| formula | space group | method | result |
|---|---|---|---|
| Zr₃Si₃N₈ | R3, rhombohedral | DFT-LDA | hole conductivity effective mass (directional harmonic mean) 1.761 m_0 |
| Ga₃AlSc₂N₆ | Pm, monoclinic | MACE-MPA-0 (machine-learned potential) | modulus of rigidity (Hill average) 99.64 GPa; Young's modulus (Voigt–Reuss–Hill average) 257.3 GPa; VRH Poisson's ratio 0.291; longitudinal wave velocity of the polycrystalline aggregate 7.798 km/s; transverse acoustic velocity vT in polycrystalline form 4.233 km/s; Debye characteristic temperature from elastic data 648.2 K |